First-principles data

Q: What does rev-vdW-DF2 give for the reaction CuO(Cp)* → Cu(Cp)* + O* on Cu(111) (remark: the saddle has no imaginary mode on a rigid slab)?
A: The breaking Cu-O bond distance at the TS is 2.66 Å, the net Bader charge of the adsorbate at the transition state is -0.94 e and the ΔZPE‡ (forward) is 0.00 eV.